First-principles data

perovskite-structured SrZrO3, (001)-oriented film under -2% biaxial strain, space group P21/m, pseudocubic axes with a ≤ b, single domain, 0 K, constant strain
functional: LDA
remark: not checked against measurements
smallest eigenvalue of the static dielectric tensor: 24.7
intermediate principal static dielectric constant: 30.2
largest principal zero-frequency dielectric constant: 39.6